Calculated properties

When LiVTcO₄ (lithium vanadium technetium oxide) in Cm, No. 8 is calculated with r²SCAN+U, the highest magnetic moment on any atom is 1.46 μB, the μ_0M is 0.00 T and the energy gain of the FM state over the most stable alternative spin configuration is -134 meV per magnetic atom.

We ran r2SCAN on barium manganite (BaMnO₃) in Pm-3m, No. 221 and found that its highest magnetic moment on any atom is 2.44 μB, its μ_0M is 0.00 T and its energy gain of the FM state over the most stable alternative spin configuration is -85.8 meV per magnetic atom. Measurements on BaMnO3 (hexagonal, P63/mmc) find an ordered moment of 3 μB (for Mn, 1.8 K).